When a pair made of the gallium vacancy and tungsten at the indium position in GaInO4Zn (space group P2/m) (Ga and Zn ordered in rows, charge +2, spin 1, on the In site with 6 O at a mean 2.19 Å, about C1 symmetry) is calculated with HSE06, the integrated spin density summed over all Ga sites is -0.01 electrons, the integrated spin density summed over all In sites is 0.00 electrons, the integrated spin density summed over all O sites is 1.98 electrons, the integrated spin density summed over all W sites is 0.00 electrons and the integrated spin density summed over all Zn sites is 0.04 electrons.